1. Ru(0001), with a quarter layer of O in hcp hollows (2×2), Si atom (in C3H9Si; bonded to 3 C, and to O of the surface) of reacted SiMe3Cl (split into C3H9Si (on O) and Cl (on Ru)), coverage 0.99 per nm²: r²SCAN+rVV10 (remark: other products may be lower) bonded Si–C distance 1.86 angstrom, length of the Si-O bond to the substrate 1.69 angstrom, Δz above the uppermost heavy atom of the adsorbate-free surface 2.0 angstrom
2. SiO2 (amorphous, 4.1 surface OH per nm²), Si atom (in a molecule with no bond to the surface; bonded to 3 C and Cl) of intact adsorbed SiMe3Cl, adsorption density 0.69 nm⁻²: r²SCAN+rVV10 (remark: one small patch, and a learned potential made the glass; the surface is metastable, as it has a lower form) bonded Si–C distance 1.85 angstrom, bonded Si–Cl distance 2.15 angstrom, Δz above the uppermost heavy atom of the adsorbate-free surface -0.1 angstrom
3. bare Co(0001), Si atom (in C3H7ClSi; bonded to C and Cl, and to 2 Co of the surface) of reacted Si(nPr)Cl3 (split into C3H7ClSi (on Co) and 2 × Cl (on Co)), coverage 1.19 per nm²: r²SCAN+rVV10 (remark: other products may be lower) bonded Si–C distance 1.87 angstrom, bonded Si–Cl distance 2.18 angstrom, d_min(Si_ads–Co_surf) 2.15 angstrom, maximum bond length r_max(Si–Co_surf) 2.34 angstrom, Δz above the uppermost heavy atom of the adsorbate-free surface 1.9 angstrom
4. bare RuAl(110), Si atom (in C2H6Si; bonded to 2 C, and to 2 Ru of the surface) of reacted SiMe3Cl (split into C2H6Si (on Ru), CH3 (on Ru) and Cl (on Al and Ru)), coverage 1.00 per nm²: r²SCAN+rVV10 (remark: other products may be lower) bonded Si–C distance 1.89 angstrom, d_min(Si_ads–Ru_surf) 2.37 angstrom, maximum bond length r_max(Si–Ru_surf) 2.42 angstrom, Δz above the uppermost heavy atom of the adsorbate-free surface 2.1 angstrom